First-principles data

Q: What does OFR2 give for Ru3Co2Al5 (R-3m, rhombohedral) (at a pressure of 12 GPa)?
A: The D(E) averaged from about 0.2 eV below to about 0.2 eV above EF is 0.587 states/eV per atom.

Q: What does DFT (r2SCAN) give for MgTlO6I (P312, trigonal)?
A: The average electron effective mass is 0.23 m_e.

Task: estimate the PBEsol+SOC result for MnPd6Au2 (C2/m).
Answer: D(E) averaged from about 0.2 eV below to about 0.2 eV above EF 0.879 states/eV per atom, largest single-site spin moment (m_max) 3.875 μ_B and highest atom-resolved orbital moment mL in absolute value 0.013 μ_B

Task: estimate the hybrid DFT (HSE06) result for CsIF6 (R-3m).
Answer: E_onset (α = 10 μm⁻¹) 5.202 eV, reflectance at 589 nm 5.735 %, real part of the complex refractive index at 589 nm 1.630, extinction coefficient κ (λ = 589 nm) 0.000, real part of the complex refractive index at 193 nm 1.017 and extinction coefficient κ (λ = 193 nm) 0.000

Task: estimate the N12 result for ScCuAl4Ge2 (R-3m, rhombohedral).
Answer: D(E) averaged from about 0.2 eV below to about 0.2 eV above EF 0.211 states/eV per atom

Q: What does DFT (PBEsol) give for CoFe (C2/m, monoclinic) (-1.5% isotropic strain within the (001) plane)?
A: The maximum first-shell bond length around cobalt is 2.430 Å and the out-of-plane strain normal to (001) is 1.290 %.

Task: estimate the r2SCAN+D3(BJ) result for C6H17PN2O5 (P-1, triclinic).
Answer: theoretical band gap 5.46 eV

Q: What does vdW-DF-cx give for a sheet of USbAsO6 (biaxial in-plane strain ε = +3%) (remark: doubtful)?
A: The EA is 4.46 eV.

Task: estimate the v2-sregTM result for Nb3Os (P4/mmm).
Answer: D(E) averaged from about 0.2 eV below to about 0.2 eV above EF 0.491 states/eV per atom and ⟨vF⟩ 5.987 10⁵ m/s

Task: estimate the SevenNet-0 (machine-learned potential) result for Pd2Pt2Cu (Cmcm, orthorhombic).
Answer: lowest optical phonon frequency at Γ (imaginary shown as negative) 58.47 1/cm

Task: estimate the rev-vdW-DF2 result for PF3 (Ama2, orthorhombic) (-0.75% isotropic strain within the (100) plane).
Answer: average electron effective mass 2.11 m_e

Task: estimate the PBEsol+DMFT result for FePt2Pd6 (C2/m, monoclinic).
Answer: largest paramagnetic-state d-shell local moment at long times 3.040 μ_B and largest instantaneous d-shell magnetic moment 3.140 μ_B

Q: What does BLYP give for Ti3NbC3 (Cmcm)?
A: The D(E) averaged from about 0.4 eV below to about 0.4 eV above EF is 0.405 states/eV per atom.

Task: estimate the DFT-LDA result for rutile WO2 (remark: doubtful: it includes the strain energy of another functional's geometry).
Answer: energy relative to the R3m phase 5.51 meV per atom

Task: estimate the DFT (r2SCAN) result for ordered Sn0.5Ge1.5Pb3 (Imm2, orthorhombic).
Answer: calculated density 7.467 g/cm^3, average nearest-neighbor distance 2.787 Å, lattice constant a 4.551 Å, unit-cell edge length b 4.577 Å, unit-cell parameter c 33.73 Å and mean Pb-site bond distance (CN = 4) 2.908 Å

Q: What does evGW0@PBEsol give for K2CdTiO4 (I-4, tetragonal) (+3.38% [001]/[110] shear strain)?
A: The theoretical lowest direct bandgap is 5.261 eV.